Relaxed structures from a DFT study of the etch step *Ti + *OH + HF(g) → *Ti-F + H2O(g) (HF turning OH into H2O, with its F going to Ti; once the site has reacted with 1 HF) on bare tetragonal SrTiO3(001), TiO2-ended

They can include metastable forms and reference structures, such as a clean host or a free molecule. Learned potentials proposed many of the starting structures, and made any amorphous part.

A slab (F2O63Sr16Ti24), relaxed in r2SCAN+rVV10 with the first 40 atoms held:
105
Lattice="11.0046 0 0 0 11.0046 0 0 0 25" pbc="T T F"
O 1.368 1.44 6.019
O 4.113 1.425 6.011
O 6.871 1.44 6.019
O 9.615 1.425 6.011
O 1.376 4.192 6.007
O 4.133 4.176 6
O 6.878 4.192 6.007
O 9.636 4.176 6
O 1.368 6.943 6.019
O 4.113 6.928 6.011
O 6.871 6.943 6.019
O 9.615 6.928 6.011
O 1.376 9.694 6.007
O 4.133 9.679 6
O 6.878 9.694 6.007
O 9.636 9.679 6
Ti 2.747 2.672 6.094
Ti 8.249 2.672 6.094
Ti 5.495 5.42 6.092
Ti 10.997 5.42 6.092
Ti 2.747 8.175 6.094
Ti 8.249 8.175 6.094
Ti 5.495 10.922 6.092
Ti 10.997 10.922 6.092
Sr -0.001 2.709 7.84
Sr 5.502 2.709 7.84
Sr 2.739 5.46 7.839
Sr 8.241 5.46 7.839
Sr -0.001 8.211 7.84
Sr 5.502 8.211 7.84
Sr 2.739 10.963 7.839
Sr 8.241 10.963 7.839
O 5.492 0.015 7.94
O 10.994 0.015 7.94
O 2.755 2.787 7.94
O 8.258 2.787 7.94
O 5.492 5.518 7.94
O 10.994 5.518 7.94
O 2.755 8.29 7.94
O 8.258 8.29 7.94
O 1.479 1.275 9.895
O 6.999 1.295 9.878
O 4.259 1.505 9.891
O 9.746 1.514 9.893
Ti 8.26 2.671 9.893
O 1.257 4.05 9.898
O 6.771 4.052 9.919
O 4.027 4.279 9.924
O 9.512 4.268 9.905
Ti 5.484 5.432 9.884
Ti 10.977 5.426 9.889
O 1.484 6.8 9.891
O 6.986 6.801 9.856
O 4.232 7.027 9.9
O 9.735 7.019 9.887
Ti 2.739 8.183 9.889
Ti 8.231 8.192 9.877
O 1.258 9.542 9.884
O 6.775 9.551 9.894
O 4.016 9.77 9.923
O 9.519 9.766 9.93
Ti 10.995 10.94 9.89
Ti 5.458 10.961 9.887
Ti 2.734 2.689 9.991
O 5.544 0.006 11.846
O 2.755 2.739 11.836
O 11.002 5.534 11.845
O 0.016 0 11.869
Sr 5.458 2.743 11.936
O 8.281 2.722 11.855
Sr 2.718 5.472 11.94
Sr 8.238 5.469 11.908
O 5.546 5.571 11.852
O 8.227 8.214 11.854
Sr 10.976 8.207 11.889
O 2.73 8.282 11.856
Sr 5.456 8.283 11.897
Sr 8.195 10.989 11.905
Sr 2.723 0.03 11.959
Sr 0.033 2.728 11.986
Ti 5.407 0.017 13.692
F 1.403 1.37 13.728
O 4.154 1.359 13.713
Ti 8.171 2.741 13.694
O 1.431 4.124 13.722
O 4.188 4.144 13.741
O 6.926 4.109 13.749
Ti 10.917 5.494 13.693
Ti 5.493 5.598 13.679
Ti 8.164 8.245 13.684
Ti 2.659 8.263 13.695
O 9.658 9.578 13.749
Ti 10.862 10.911 13.699
O 9.705 1.335 13.824
O 6.929 1.365 13.79
O 9.689 4.11 13.765
O 1.419 6.902 13.781
O 4.168 6.872 13.773
O 6.913 6.851 13.837
O 9.664 6.855 13.783
O 4.184 9.628 13.759
O 6.935 9.6 13.777
O 1.424 9.673 13.827
Ti 2.841 2.942 14.008
F 2.769 2.735 15.773
